DFT results

According to r2SCAN-D4//ωB97X-D3(BJ), the gas-phase dissociative ionization e⁻ + GeMe3(tBu) → GeMe3⁺ + tBu + 2 e⁻ (remark: not checked against measurements) has a thermodynamic threshold (T = 0 K) of 9.09 eV. At the B2GP-PLYP-D3(BJ)//ωB97X-D3(BJ) level, the gas-phase dissociative ionization e⁻ + ZnEt(NEtMe) → Zn(NEtMe) + C2H5⁺ + 2 e⁻ (remark: not checked against measurements) shows a thermodynamic threshold (T = 0 K) of 11.03 eV. At the r2SCAN-D4//ωB97X-D3(BJ) level, the gas-phase dissociative electron attachment e⁻ + HfCl3(NEtMe) → HfCl2(NEtMe) + Cl⁻ (remark: not checked against measurements) shows a thermodynamic threshold (T = 0 K) of 1.75 eV. At the ωB97M-V//ωB97X-D3(BJ) level, the gas-phase dissociative electron attachment e⁻ + SnHF → SnF + H⁻ (remark: not checked against measurements) shows a thermodynamic threshold (T = 0 K) of 1.78 eV. According to B2GP-PLYP-D3(BJ)//ωB97X-D3(BJ), electron-impact ion-pair formation from gas-phase RuOCl2 giving RuOCl⁺ and Cl⁻ (remark: not checked against measurements; a ground state's spin is unsure) has a thermodynamic threshold (T = 0 K) of 9.04 eV. At the ωB97M-V//ωB97X-D3(BJ) level, the ion-pair process e⁻ + CF3OCF3 → [CF3O]⁻ + [CF3]⁺ + e⁻ (gas phase) (parent molecule: bis(trifluoromethyl) ether) (remark: not checked against measurements) shows a thermodynamic threshold (T = 0 K) of 9.04 eV. According to B2GP-PLYP-D3(BJ)//ωB97X-D3(BJ), the In(SiH3)⁺ + SiH3⁻ channel in the electron-impact ion-pair dissociation of gas-phase In(SiH3)2 (remark: not checked against measurements) has a thermodynamic threshold (T = 0 K) of 7.07 eV. At the r2SCAN-D4//ωB97X-D3(BJ) level, electron-impact ion-pair formation from gas-phase InH(NH2)2 giving In(NH2)2⁺ and H⁻ (remark: not checked against measurements) shows a thermodynamic threshold (T = 0 K) of 8.96 eV. At the PBE0-D3(BJ)//ωB97X-D3(BJ) level, the gas-phase dissociative ionization e⁻ + 1-C4H8 → allyl + CH3⁺ + 2 e⁻ (parent molecule: 1-butene, allyl: allyl radical) shows a thermodynamic threshold (T = 0 K) of 13.04 eV. At the B2GP-PLYP-D3(BJ)//ωB97X-D3(BJ) level, the gas-phase ion-pair formation e⁻ + AlBr2I → AlBr2⁺ + I⁻ + e⁻ (remark: not checked against measurements) shows a thermodynamic threshold (T = 0 K) of 7.99 eV. At the PBE0-D3(BJ)//ωB97X-D3(BJ) level, gas-phase formation of a rearranged O2CH⁺ ion via e⁻ + Mg(O2CH)2 → Mg(O2CH) + O2CH⁺ + 2e⁻ (remark: not checked against measurements) shows a thermodynamic threshold (T = 0 K) of 13.01 eV. At the B2GP-PLYP-D3(BJ)//ωB97X-D3(BJ) level, the gas-phase dissociative electron attachment e⁻ + ZrMe4 → ZrMe3⁻ + CH3 (remark: not checked against measurements) shows a thermodynamic threshold (T = 0 K) of 2.64 eV. At the PBE0-D3(BJ)//ωB97X-D3(BJ) level, the gas-phase dissociative ionization e⁻ + NbCl → Nb + Cl⁺ + 2 e⁻ (remark: not checked against measurements) shows a thermodynamic threshold (T = 0 K) of 17.43 eV. According to B2GP-PLYP-D3(BJ)//ωB97X-D3(BJ), the dissociative attachment process e + MnF3 → F⁻ + MnF2 in the gas phase (remark: not checked against measurements) has a thermodynamic threshold (T = 0 K) of -0.43 eV. According to B2GP-PLYP-D3(BJ)//ωB97X-D3(BJ), the gas-phase dissociative ionization e⁻ + TiCp2Cl → TiCpCl + Cp⁺ + 2 e⁻ (remark: not checked against measurements) has a thermodynamic threshold (T = 0 K) of 12.00 eV. At the B2GP-PLYP-D3(BJ)//ωB97X-D3(BJ) level, the dissociative attachment process e + GeH3Cl → Cl⁻ + GeH3 in the gas phase (remark: not checked against measurements) shows a thermodynamic threshold (T = 0 K) of 0.57 eV. According to B2GP-PLYP-D3(BJ)//ωB97X-D3(BJ), the gas-phase dissociative electron attachment e⁻ + MnS → Mn + S⁻ (remark: not checked against measurements) has a thermodynamic threshold (T = 0 K) of 0.66 eV. At the CCSD(T)//ωB97X-D3(BJ) level, the gas-phase dissociative electron attachment e⁻ + SiH3Et → SiH2Et⁻ + H (remark: not checked against measurements) shows a thermodynamic threshold (T = 0 K) of 2.71 eV. According to PBE0-D3(BJ)//ωB97X-D3(BJ), the gas-phase dissociative electron attachment e⁻ + GeMe3(StBu) → GeMe3 + StBu⁻ (remark: not checked against measurements) has a thermodynamic threshold (T = 0 K) of 1.41 eV. At the r2SCAN-D4//ωB97X-D3(BJ) level, the gas-phase dissociative electron attachment e⁻ + Ge(OH)(OtBu) → Ge(OH) + OtBu⁻ (remark: not checked against measurements) shows a thermodynamic threshold (T = 0 K) of 2.18 eV. According to PBE0-D3(BJ)//ωB97X-D3(BJ), the gas-phase dissociative electron attachment e⁻ + Hmmp → CH3OCHC(CH3)2OH + H⁻ (parent molecule: 1-methoxy-2-methyl-2-propanol) (remark: not checked against measurements) has a thermodynamic threshold (T = 0 K) of 3.32 eV. According to B2GP-PLYP-D3(BJ)//ωB97X-D3(BJ), the gas-phase electron-impact dissociative ionization e + C2F5 → C2F4⁺ + F + 2e (parent molecule: pentafluoroethyl radical) (remark: not checked against measurements) has a thermodynamic threshold (T = 0 K) of 12.97 eV. According to PBE0-D3(BJ)//ωB97X-D3(BJ), the gas-phase dissociative electron attachment e⁻ + ZnEt(OEt) → ZnEt⁻ + OEt (remark: not checked against measurements; a structure keeps a stray imaginary mode) has a thermodynamic threshold (T = 0 K) of 2.74 eV. According to ωB97M-V//ωB97X-D3(BJ), the electron-attachment-induced fragmentation of vapor-phase SbO2Cl into SbO2⁻ and neutral Cl (remark: not checked against measurements) has a thermodynamic threshold (T = 0 K) of -1.04 eV. At the ωB97M-V//ωB97X-D3(BJ) level, the gas-phase electron-impact dissociative ionization e + VOCl → VCl⁺ + O + 2e (remark: not checked against measurements; unsure, as CCSD(T) disagrees) shows a thermodynamic threshold (T = 0 K) of 13.70 eV. At the B2GP-PLYP-D3(BJ)//ωB97X-D3(BJ) level, the gas-phase ion-pair formation e⁻ + GaMe(NMe3) → Ga(NMe3)⁺ + CH3⁻ + e⁻ (remark: not checked against measurements) shows a thermodynamic threshold (T = 0 K) of 7.28 eV. According to r2SCAN-D4//ωB97X-D3(BJ), the gas-phase electron-impact dissociative ionization e + GeFBr3 → GeBr3⁺ + F + 2e (remark: not checked against measurements) has a thermodynamic threshold (T = 0 K) of 13.04 eV. At the PBE0-D3(BJ)//ωB97X-D3(BJ) level, the gas-phase dissociative electron attachment e⁻ + MoMe(CO) → MoMe⁻ + CO (remark: not checked against measurements) shows a thermodynamic threshold (T = 0 K) of 0.71 eV. According to B2GP-PLYP-D3(BJ)//ωB97X-D3(BJ), the gas-phase reaction e + PHBr2 → PHBr + Br⁺ + 2e (remark: not checked against measurements) has a thermodynamic threshold (T = 0 K) of 14.28 eV. According to r2SCAN-D4//ωB97X-D3(BJ), the gas-phase dissociative electron attachment e⁻ + iPrCp → C5H4 (SMILES [C]1C=CC=C1) + iPr⁻ (parent molecule: isopropylcyclopentadienyl radical) (remark: not checked against measurements) has a thermodynamic threshold (T = 0 K) of 4.41 eV. At the PBE0-D3(BJ)//ωB97X-D3(BJ) level, the gas-phase dissociative ionization e⁻ + SiHMe2Cl → SiHMe2⁺ + Cl + 2 e⁻ (remark: not checked against measurements) shows a thermodynamic threshold (T = 0 K) of 11.61 eV. According to B2GP-PLYP-D3(BJ)//ωB97X-D3(BJ), the gas-phase dissociative ionization e⁻ + Hf(MeCp)(NMe2)3 → Hf(MeCp)(NMe2)2⁺ + NMe2 + 2 e⁻ (remark: not checked against measurements) has a thermodynamic threshold (T = 0 K) of 9.09 eV.